DFT results

Calculations on Na2PtTe (Cmcm) with r2SCAN+rVV10 yield a net magnetization of 0.0 Bohr magnetons per atom.